Compound  Space group  System  Functional  Result
Ag1 Br1 Cl1 In1  Amm2, #38  -0.5% [100] uniaxial strain  rev-vdW-DF2  maximum distance from Ag to its first-shell neighbors 2.856 angstrom
Ag1 S1 Te1 Y1  Pmm2, #25  (001) biaxial strain, ε = -1%  r2SCAN  maximum distance from Ag to its first-shell neighbors 2.881 angstrom; relative change in the (001) interplanar spacing 1.008 %
Ag3 Bi1 Ga1 Ni3  Pmm2, #25  -  PBEsol  maximum distance from Ag to its first-shell neighbors 3.014 angstrom
Ag2 Cu1 Sn1  Pm, #6  -1.6% [010] uniaxial strain  PBE  maximum distance from Ag to its first-shell neighbors 3.333 angstrom; average strain perpendicular to the loading direction 0.641 %
silver chromite (AgCrO2)  C2/m, #12  (100) biaxial strain, ε = -2%  PBEsol  maximum distance from Ag to its first-shell neighbors 2.080 angstrom; relative change in the (100) interplanar spacing 2.175 %
Ag5NiSn2  Pmmn  -  PBEsol  maximum distance from Ag to its first-shell neighbors 3.087 angstrom
Ag3 Al8 Cu1  C222, #21  (001) biaxial strain, ε = -1.6%  r2SCAN  maximum distance from Ag to its first-shell neighbors 2.795 angstrom; relative change in the (001) interplanar spacing 1.331 %
Ag11CuSn4  Fmm2  -  r2SCAN  maximum distance from Ag to its first-shell neighbors 3.090 angstrom
Ag1 Cu2 Ni1  P21/m, #11  (010) biaxial strain, ε = -3%  PBEsol  maximum distance from Ag to its first-shell neighbors 2.735 angstrom; relative change in the (010) interplanar spacing 3.648 %
silver (Ag)  C2/m, #12  (001) biaxial strain, ε = -1.2%  PBE  maximum distance from Ag to its first-shell neighbors 2.947 angstrom; relative change in the (001) interplanar spacing 1.642 %
Li3Ag2F5  Immm  +0.8% biaxial strain in the (001) plane  PBEsol  maximum distance from Ag to its first-shell neighbors 2.593 angstrom; relative change in the (001) interplanar spacing -0.640 %
Ag3 Au1 Cu2 Sn2  Pm, #6  (010) biaxial strain, ε = +1.5%  PBEsol  maximum distance from Ag to its first-shell neighbors 3.239 angstrom; relative change in the (010) interplanar spacing -1.758 %
Ag1 Mo1  Cmmm, #65  -2% [001] uniaxial strain  PBEsol  maximum distance from Ag to its first-shell neighbors 2.897 angstrom; average strain perpendicular to the loading direction 0.563 %
Ag3 Cd1  Pnnm, #58  -  PBEsol  maximum distance from Ag to its first-shell neighbors 2.942 angstrom
Ag1 Al1 O1 Se1  Pmm2, #25  external pressure of 0.5 GPa  PBE+D3(BJ)  maximum distance from Ag to its first-shell neighbors 2.899 angstrom; (V − V_0)/V_0 -2.336 %
Ag2 Cu1 In3 Sn2  Pm, #6  -  r2SCAN  maximum distance from Ag to its first-shell neighbors 3.253 angstrom
Ag1 Ta1 W3  Cm, #8  +1% [001] uniaxial strain  r2SCAN  maximum distance from Ag to its first-shell neighbors 3.241 angstrom; average strain perpendicular to the loading direction -0.276 %
Ag1 F6 Na5  P2/m, #10  +2.4% [100] uniaxial strain  PBE  maximum distance from Ag to its first-shell neighbors 2.507 angstrom; average strain perpendicular to the loading direction -0.677 %
Ag5 Cu1 Sn2  Pmm2, #25  +1.5% [100] uniaxial strain  PBEsol  maximum distance from Ag to its first-shell neighbors 2.989 angstrom; average strain perpendicular to the loading direction -0.476 %
Ag1 Mn1 O2  Cmcm, #63  (001) biaxial strain, ε = +2%  PBEsol  maximum distance from Ag to its first-shell neighbors 2.068 angstrom; relative change in the (001) interplanar spacing -1.141 %
SrAg4PbO4  C2  +3% biaxial strain in the (010) plane  PBE  maximum distance from Ag to its first-shell neighbors 2.124 angstrom; relative change in the (010) interplanar spacing -4.640 %
Ag6 Cd1 Li5 Sn4  Fmm2, #42  -3% [001] uniaxial strain  PBE  maximum distance from Ag to its first-shell neighbors 3.099 angstrom; average strain perpendicular to the loading direction 1.029 %
AgInCuSn  Pm  at 4.5 GPa  PBEsol  maximum distance from Ag to its first-shell neighbors 3.294 angstrom; (V − V_0)/V_0 -5.299 %
Ag2 Au3 Sn1  C2/m, #12  (001) biaxial strain, ε = -1.5%  r2SCAN  maximum distance from Ag to its first-shell neighbors 3.567 angstrom; relative change in the (001) interplanar spacing 1.672 %
Ag1 In1 Sn1  Cm, #8  (010) biaxial strain, ε = +1%  PBE  maximum distance from Ag to its first-shell neighbors 3.160 angstrom; relative change in the (010) interplanar spacing -1.222 %
Mo5Ag  P2/m  -2% uniaxial strain along [001]  PBE  maximum distance from Ag to its first-shell neighbors 3.217 angstrom; average strain perpendicular to the loading direction 0.734 %
Ag1 Cd1 Cu1  Imma, #74  +0.75% [001] uniaxial strain  PBEsol  maximum distance from Ag to its first-shell neighbors 3.083 angstrom; average strain perpendicular to the loading direction -0.308 %
Ag3 Pd3 Sn2  Pmm2, #25  -  r2SCAN  maximum distance from Ag to its first-shell neighbors 3.026 angstrom
Ag5 F13 Ti2  C2/m, #12  (001) biaxial strain, ε = +0.5%  PBEsol  maximum distance from Ag to its first-shell neighbors 2.691 angstrom; relative change in the (001) interplanar spacing -0.651 %
PdAg2ZnAl4  Amm2  -0.8% biaxial strain in the (010) plane  PBEsol  maximum distance from Ag to its first-shell neighbors 3.012 angstrom; relative change in the (010) interplanar spacing 1.808 %
Ag9 Bi1 In1 Sn1  Amm2, #38  -  PBEsol  maximum distance from Ag to its first-shell neighbors 3.113 angstrom
Ag6 Sn1 Zn1  Pmm2, #25  external pressure of 5 GPa  r2SCAN  maximum distance from Ag to its first-shell neighbors 3.007 angstrom; (V − V_0)/V_0 -4.502 %